Computed values

Crystal  Case  Theory  Remark  Distance from the W centre to the nearest ligand I atom [Å]  Center-to-ligand d_max(W–I) [Å]  Smallest ∠(I–W–I) [deg]  ∠(I–W–I)_max [deg]
gaseous WI3⁺  triplet, cation of: tungsten triiodide  ωB97X-D3(BJ)  a ground state's spin is unsure  2.484  2.501  115  129